At the PBEsol level, Ga3As2Sb (space group I-4m2) shows a Voigt–Reuss–Hill shear modulus of 36.94 GPa, an E_Hill of 92.30 GPa, a c11 of 117.1 GPa, a c12 of 23.64 GPa, a c13 of 43.83 GPa and a c33 of 95.37 GPa.